Compound  Case  Theory  Remark  Result
CFO* → CO* + F* on Rh(100)  -  harmonic transition-state theory on r2SCAN+rVV10//rev-vdW-DF2  the same calculation in rev-vdW-DF2 missed its lab check on barriers; the saddle is mainly another motion than the bond's breaking  200 °C forward rate constant, log10(k/s⁻¹) 6.9; 300 °C forward rate constant, log10(k/s⁻¹) 8.1; 400 °C forward rate constant, log10(k/s⁻¹) 9.0; log10 of the reverse reaction rate per site in s⁻¹ at unit coverages and 300 °C -0.4
homogeneous gas-phase protolytic reaction between GeCl₄ and CH₃CH(CH₃)OH producing GeCl₃OCH(CH₃)₂ and HCl  -  ωB97X-D3(BJ)  -  entropy of reaction at 298 K and 1 bar -17.6 J/(mol K); reaction zero-point energy change ΔE_ZPE -10.4 kJ/mol
clean monoclinic HfO₂(-111) slab  intact adsorbed HNMe2, at a coverage of 0.76/nm²  r2SCAN on r2SCAN+rVV10 geometries  -  adsorption-induced vacuum level shift ΔE_vac (relative to the surface without adsorbate) -0.66 eV
tetragonal GeO₂  substitutional Mn impurity at the Ge site (MnGe), charge -1, spin 2, about D2h symmetry, nucleus: Ge with 6 O at 1.81 to 1.92 Å, 3.45 Å from the atom with the most spin, mean of 4 alike  PBEsol on HSE06 geometries  the isotropic part lacks core polarization  isotropic component of the germanium-73 hyperfine tensor -9.59 MHz; ⁷³Ge anisotropic hf coupling A_aniso (A∥ = A_iso + 2A_aniso) -0.08 MHz
clean MgO(100) slab  surface O atom (bonded to 4 Mg, and to Hf of the adsorbate; 0.4 Å above the adsorbate-free surface's top heavy atom) beside intact adsorbed Hf(NEtMe)4, at a coverage of 0.71/nm²  HSE06 ΔSCF on r2SCAN+rVV10 geometries  its lab check passed, but had no case like this  binding energy E_b of the oxygen 1s level with respect to the vacuum level of the surface without adsorbates (calibrated to one measured line) 533.95 eV; O 1s CLS relative to the substrate component 0.26 eV
Al₂O₃  primary knock-on aluminum atom, corundum structure, PKA coordinated by 6 O, 190-atom supercell, T = 0 K, recoil direction about 3° from [0001] and 46° from the direction to a bonded neighbor, impact parameter 0.1 Å with the Al atom 2.6 Å ahead, single trajectory at a PKA energy of 42.8 eV  r2SCAN molecular dynamics  -  total number of atoms left in interstitial, off-lattice or antisite positions 2; number of replacement atoms (excluding antisites) 0.00; final PKA displacement 0.2 Å
surface reaction CH₃CH(CH₃)OH* → CH₃CH(CH₃)O* + H* on the (110) face of molybdenum with 1.1 preadsorbed C6H5CH3 per nm²  cell cross-section 1.75 nm^2  RPBE//rev-vdW-DF2  any barrier to entering the layer is left out  E_TS relative to the gas-phase reactant 0.36 eV
elementary step HCl* → Cl* + H* on the Si-terminated CoSi₂(111) surface bearing 9.9 pre-adsorbed Cl per nm²  cell cross-section 1.12 nm^2  optB88-vdW//rev-vdW-DF2  the same calculation in rev-vdW-DF2 missed its lab check on clean surfaces' barriers; the surface itself rearranges; the layer rearranges into a lower form than its reference; the layer has a lower arrangement that the search missed; counts from the reactant's rearranged layer; may include a further rebuilding of the surface  activation energy (E_a) relative to the adsorbed reactant state 1.17 eV
perovskite-phase BaZrO₃ with 1 scandium substituted for zirconium and 1 hydrogen interstitial for every 8 formula units  most stable configuration found, stress-free, Pm symmetry, pseudocubic setting (a ≤ b ≤ c)  PBEsol on r2SCAN+rVV10 geometries  this method missed its lab check  high-frequency dielectric constant along a 4.88; b-axis optical permittivity 4.81; high-frequency dielectric constant along c 4.91
Sb_i in amorphous Ti₃₈B₂₅N₃₇  largest interstitial voids as initial sites, relaxed, arithmetic mean over sites  PBEsol on r2SCAN geometries  the same calculation in r2SCAN missed its lab check; a learned potential made the glass; some hops don't start from their lowest state; single hops understate the barrier to diffusion  minimum single-hop barrier 1.60 eV; solution energy at the transition state of the lowest-barrier hop (bulk Sb reference) 3.19 eV
Pt transport along the coincidence interface of Rh(111) with SiO₂(0001) (α-quartz, O-terminated)  13:4 heterointerface supercell, azimuthal angle 13.9°, misfit strain of -1.5% and -1.5% accommodated in SiO₂  RPBE  the same calculation in r2SCAN missed its lab check; an idealized interface  Arrhenius activation energy for diffusion along [-101], including any point-defect formation term 2.19 eV; Arrhenius activation energy for diffusion along [1-21], including any point-defect formation term 2.19 eV; activation energy in the easiest direction minus the bulk value -1.17 eV; ΔQ + E_seg for the direction of lowest activation energy, with ΔQ = Q_gb − Q_bulk -1.34 eV
the gas-phase dissociative electron attachment e⁻ + AsMe2(OtBu) → AsMe(OtBu) + CH3⁻  -  ωB97M-V//ωB97X-D3(BJ)  not checked against measurements  thermochemical onset at 0 K 2.64 eV
bare InAs(110)  etch step *InCl2 + Cl2(g) → *InCl2-Cl + Cl (on 1 As) (Cl2 splitting its Cl-Cl bond; once the site has reacted with 2 Cl2), 1.57 nm² cell  r2SCAN+rVV10  not checked against measurements; a higher saddle may lie on the way; a lower path may exist; other bonds change too; the product isn't quite the equation's; the saddle covers only a later part of the step; the saddle covers only part of the step; the saddle may be that of another motion  reverse activation energy 1.76 eV
the reaction Co(CH2CHCH2)(CO)3(g) + 1/4 chd(g) → Co(s) + 3/4 C6H6(g) + 3 CO(g) + 5/4 H2(g)  chd: 1,3-cyclohexadiene  r2SCAN+rVV10//rev-vdW-DF2  this method missed its lab check, putting depositions too far uphill  reaction energy from total electronic energies 2.39 eV; Gibbs free energy of reaction at 200 °C and 1 bar partial pressure of each gas -0.33 eV; Gibbs free energy of reaction at 300 °C and 1 bar partial pressure of each gas -0.81 eV; Gibbs free energy of reaction at 400 °C and 1 bar partial pressure of each gas -1.29 eV
non-crystalline In–Ga–Zn oxide with [In]:[Ga]:[Zn] = 3:1:1  O atom (bonded to 2 In and 1 Ga; 2.81 Å from the defect) at an O vacancy with one H 2.8 Å away (charge -1; as H on metal; the missing O was bonded to 3 In; the metals nearest to the vacant site are In at 1.6 Å, In at 1.8 Å, In at 2.3 Å, In at 3.2 Å and Ga at 3.6 Å)  r²SCAN  such values missed their lab check; a learned potential made the glass; it may ionize in a larger cell; metals trap two of the electrons, and in HSE06 such forms are almost never as stable as charge +1  ¹⁷O QCC (C_Q) 4.00 MHz; EFG asymmetry parameter η 0.79
H–Si(100)(2×1) with one Si–H bond per dimer atom  band of the B-H stretch of BH bonded to B and Si (one mode per cell) at the reacting site after the step Si-H* + B2H6 → Si-B2H5* + H2, supercell cross-section 1.2 nm²  rev-vdW-DF2  the product may have lower forms  average bond length for the stretching mode 1.200 Å